Crystal	Space group	Case	Functional	Remark	Result
a-InGaZnO (In:Ga:Zn = 1:2:1)	-	O atom (bonded to 2 In and 2 Ga at 1.83 to 2.59 Å), defect-free, quenched sample 5	r2SCAN meta-GGA	such values missed their lab check; a learned potential made the glass	¹⁷O quadrupole coupling C_Q (eQV_zz/h) 3.29 MHz; EFG tensor asymmetry 0.89
tetragonal HfSiO4	I41/amd	Co at the Hf position (CoHf), net spin 4 μB at charge -1 and 3 μB at charge -2	HSE06 hybrid DFT	-	configuration-coordinate difference ΔQ between the q = -1 and q = -2 equilibrium geometries 2.21 amu^½ Å; peak atomic displacement for the -1/-2 charge-state pair 0.17 Å
monoclinic HfO2	-	Lu-Ti pair (LuHf–TiHf), charge 0, spin 1/2, about C1 symmetry, nucleus: O with 3 Hf at 2.04 to 2.18 Å, 2.74 Å from the atom with the most spin	r2SCAN on HSE06 geometries	-	oxygen-17 quadrupole coupling constant (QCC) -1.49 MHz; net spin within the atom's Voronoi cell 0.057 electrons
amorphous InGaZnO4 with 6.9 OH per nm²	-	band of the bend of OH bonded to Ga and In (one mode per cell) at the reacting site before the step O-H* + ZnEt2 → O-ZnEt* + C2H6, 1.2 nm² cell	r2SCAN+rVV10	such values missed their lab check in r2SCAN+rVV10; one small patch, and a learned potential made the glass	harmonic frequency 818 cm-1; harmonic frequency ω of the deuterated analog (D for H) 646 cm-1
Ga–N bond cleavage in Ga(OH)F(H2O)-NHGa(OH)2(H2O) (a cluster model of GaN) by OH⁻ in aqueous solution	-	3 further explicit waters, etchant at 1 mol/L, hydrolysis	r2SCAN-D4/SMD//B3LYP-D4	this method missed its lab check; includes the metal's uptake of water; the metal may hold too few waters; forms with a further bridge, which can be much lower, were left out	Gibbs free energy of association of the separated reactants into the reactant complex at 25 °C -52.6 kJ mol⁻¹; G(TS) − ΣG(isolated reactants) for Ga–N bond cleavage at 25 °C -0.6 kJ mol⁻¹; free energy of the product complex with respect to the isolated reactants at 25 °C -64.8 kJ mol⁻¹
a-In-Zn-O (cation ratio In:Zn = 1:5)	-	O atom (bonded to 1 In and 3 Zn; 3.74 Å from the defect) at an O vacancy (charge 0; the missing O was bonded to 2 In and 2 Zn; nearest metals In at 1.7 Å, Zn at 1.9 Å, Zn at 2.1 Å, In at 2.9 Å and Zn at 3.2 Å)	r2SCAN meta-GGA	not checked against measurements; a learned potential made the glass; it may ionize in a larger cell; with the core hole its sign may differ	initial-state ΔBE(O 1s) vs. the O mean in the defect-free film -0.27 eV; initial-state contribution to the O 1s binding energy shift, referenced to the same atom with no defect present -0.20 eV
Si dangling bond (backed by two Si and one O) with As in place of the Si near the interface of SiO2 on Si0.75Ge0.25(001) strained to Si	-	0.8 Å into the Si0.75Ge0.25 from interface 2	r2SCAN meta-GGA	one site in one model; shallow levels aren't counted	stable charge state across the Si0.75Ge0.25 band gap 0.00 e
rutile GeO2	-	Pt at the Ge position (PtGe), charge +1, spin 1/2, about D2h symmetry, nucleus: O with 1 Pt at 1.91 Å and 2 Ge at 1.92 Å, 1.91 Å from the atom with the most spin, mean of 2 alike	HSE06 hybrid DFT	-	oxygen-17 hyperfine interaction tensor eigenvalue closest to zero 10.3 MHz; ¹⁷O principal hyperfine coupling constant (middle by magnitude) 11.3 MHz; ¹⁷O principal hyperfine coupling constant (largest in magnitude) -68.4 MHz; core-polarisation term of the isotropic ¹⁷O HFCC 22.0 MHz
cubic InP	F-43m	P-Si pair (PIn–SiIn), charge +2, spin 1/2, about Cs symmetry	PBEsol on HSE06 geometries	-	summed spin population Σρ(In) 0.12 electrons; summed spin population Σρ(P) 0.83 electrons; summed spin population Σρ(Si) 0.05 electrons
the gas-phase protolysis CrO2Cl2 + H2O2 → CrO2(OOH)Cl + HCl	-	-	ωB97M-V//ωB97X-D3(BJ)	-	Eckart tunnelling correction κ for the highest-energy TS at 100 °C 1; Eckart tunnelling correction κ for the highest-energy TS at 200 °C 1; Eckart tunnelling correction κ for the highest-energy TS at 300 °C 1; Eckart tunnelling correction κ for the highest-energy TS at 400 °C 1
a-Ga-Zn-O (cation ratio Ga:Zn = 1:2)	-	Ga atom (bonded to 4 O; to 5 O without the defect; 1.90 Å from the defect) at an O vacancy (charge 0; the missing O was bonded to 2 Ga and 2 Zn; nearest metals Ga at 1.5 Å, Zn at 1.5 Å, Ga at 1.9 Å, Zn at 2.9 Å and Ga at 3.5 Å)	HSE06 on r2SCAN geometries	such values missed their lab check; a learned potential made the glass	⁷¹Ga quadrupole coupling C_Q (eQV_zz/h) -14.8 MHz
CoSi	P213	N migration by the interstitial mechanism	RPBE + harmonic transition-state theory on rescaled r2SCAN geometries and vibrations	not checked against measurements	base-10 logarithm of the diffusivity D (m²/s) at 100 °C -18.8; base-10 logarithm of the diffusivity D (m²/s) at 400 °C -13.4; base-10 logarithm of the diffusivity D (m²/s) at 800 °C -11.0; apparent activation energy of the diffusion coefficient at 400 °C 0.89 eV; log10 of the diffusion pre-exponential factor D_0 (m²/s) at 400 °C -6.8
a-InGaZnO (In:Ga:Zn = 2:1:3)	-	O atom (bonded to 1 In and 3 Zn; 3.44 Å from the defect) at an O vacancy (charge +2; the missing O was bonded to 3 In and 1 Zn; nearest metals In at 2.2 Å, Zn at 2.4 Å, In at 2.4 Å, In at 2.5 Å and Zn at 2.8 Å)	HSE06 on r2SCAN geometries	such values missed their lab check; a learned potential made the glass	¹⁷O quadrupole coupling C_Q (eQV_zz/h) 2.25 MHz
reaction ScCp2Cl* → ScCpCl* + (Cp)* on Al/Sc-terminated Al3Sc(111) precovered with 10.3 H per nm²	-	2.03 nm² cell	r2SCAN+rVV10//rev-vdW-DF2	the same calculation in rev-vdW-DF2 missed its lab check on clean surfaces' barriers; any barrier to entering the layer is left out; DFT didn't follow the whole path	transition-state energy relative to the gas-phase reactant -0.01 eV
decomposition of chemisorbed or physisorbed CH3CCH to surface-bound CH3CC and H on Si/Ti-terminated Ti5Si3(0001)	-	-	rev-vdW-DF2	this method missed its lab check; the program warned about an electronic state	barrier height from the adsorbed reactant to the transition state 1.16 eV; transition-state energy relative to the gas-phase reactant -3.16 eV
h-BN	P63/mmc	C on B's site next to C on B's site, at the measured lattice, charge +1, spin 1/2, about C2v symmetry, nucleus: B with 3 N at 1.44 to 1.47 Å, 2.5 Å from the atom with the most spin, mean of 2 alike	HSE06 hybrid DFT	-	e²qQ/h for ¹¹B 3.49 MHz; asymmetry parameter of the electric-field-gradient (EFG) tensor 0.24; net spin within the atom's Voronoi cell 0.024 electrons; net s-electron spin within the atom's projector augmented-wave sphere 0.001 electrons; p contribution to the site's PAW-sphere spin magnetisation 0.013 electrons